Q: What does r2SCAN give for BeSiF6 in R-3?
A: The cell volume per atom is 9.2 Å3/atom.

Q: What does a fit to the RPA's screening (on r2SCAN's bands) give for SrBaAsI in P3̄m1?
A: The inverse screening length μ is 1.13 Å⁻¹.

Task: estimate the r2SCAN+rVV10 result for LuCs₃Br₆ in P2₁/c.
Answer: calculated density 4.22 g/cm3, energy relative to the most stable decomposition products 38 meV/atom and cohesion energy 3.67 eV atom⁻¹

Task: estimate the r2SCAN+rVV10 result for Pb2(C2O4)Cl2 in C2/m.
Answer: calculated min. direct gap 3.40 eV

Q: What does r2SCAN give for BiPb₂Eu₃Li₃ in P6̄m2?
A: The cell volume per atom is 27.5 Å3/atom.

Task: estimate the r2SCAN result for Nb₄Na₂O₁₁ in P1.
Answer: net magnetic moment μ 0.00 μB per atom

Q: What does r2SCAN+U give for CrFe₂CoO₆ in R32?
A: The largest site-resolved magnetic moment is 3.90 Bohr magnetons, the saturation magnetization is 0.00 T and the energy change from FM to the most stable non-FM ordering is -163 meV per magnetic atom.

Task: estimate the r2SCAN result for U₈C₇As₄ in P2/m.
Answer: E_f -0.64 eV atom⁻¹